Simulation summary

compound	symmetry	case	functional	theoretical band gap [eV]
Pd4Bi3	I4/mmm	(101) surface, 3.5 Å film	DFT-r2SCAN	0.00
Al2Ga3N2P3	Cm	(010)-oriented surface, 7.1 Å film	DFT-HSE06	2.49
InAuZr	F-43m	(110)-oriented surface, 20.4 Å film	r2SCAN+SOC	0.00
VCa6SO7	F-43m	-	DFT-PBEsol	0.00